[LAK + Landauer transport] Σ7 (0001) twist grain boundary in hcp Hf (remark: the same calculation in r2SCAN missed its lab check; may include another fault beside the boundary): specific resistance = 2.63 fΩ m², mean electron reflection probability = 59.0 %, Landauer conductance per area = 0.2242 ×10¹⁵ S/m²
[r²SCAN + Landauer transport] fcc rhodium(111) electrodes sandwiching roughly 10 Å of melt-quenched W₂N, energy minimum of 3 small configurations, bottom-up stacking, close-packed rows parallel, lead orientations aligned (remark: this method missed its lab check on sharp joins of pure metals; a learned potential made the glass; it has moments that may be an artifact): specific resistance = 2.75 fΩ m², mean electron reflection probability = 85.9 %, Landauer conductance per area = 0.3121 ×10¹⁵ S/m²
[LAK + Landauer transport] the N-terminated rock-salt TaN(111) / bcc Mo(110) junction, listed from the bottom up, matched at 5:6 surface cells, strained by up to 0.7%, each crystal's close-packed rows turned from the last one's by 19° (remark: the same calculation in r2SCAN missed its lab check on sharp joins of pure metals; an idealized interface; a form of nearly equal energy has another resistance; a layer is distorted or partly rebuilt): specific resistance = 2.52 fΩ m², Landauer conductance per area = 0.3066 ×10¹⁵ S/m²
[PBEsol + Landauer transport] L12 Al3Sc(111) / one sheet of h-BN / L12 Al3Sc(111) junction, listed from the bottom up, matched at 3:16:3 surface cells, each crystal's close-packed rows turned from the last one's by 30° then 30°, the two leads aligned, taking the sheet's zigzag rows (remark: the same calculation in r2SCAN missed its lab check on sharp joins of pure metals; an idealized interface): specific resistance = 24.2 fΩ m², mean electron reflection probability = 93.0 %, Landauer conductance per area = 0.03850 ×10¹⁵ S/m²